Cs3Au4Ga (space group Pmmn)
functional: DFT (r2SCAN)
theoretical density: 6.90 g/cm^3
ΔE vs. competing phases: 112 meV per atom
crystal binding energy relative to isolated atoms: 2.59 eV/atom
N(E$_F$): 0.24 per eV per atom

Ni$_2$BaSi$_2$ (space group Cmcm, No. 63)
functional: DFT (r2SCAN)
theoretical energy band gap: 0.0 eV

Hg$_4$CaF$_{10}$ (space group R-3m, No. 166)
functional: r2SCAN+rVV10
theoretical density: 8.23 g/cm^3
ΔE vs. competing phases: 7 meV per atom
crystal binding energy relative to isolated atoms: 3.12 eV/atom

spinel Cr$_2$MnS$_4$ (space group Fd-3m, No. 227)
functional: DFT (PBE)
theoretical energy band gap: 0.3 eV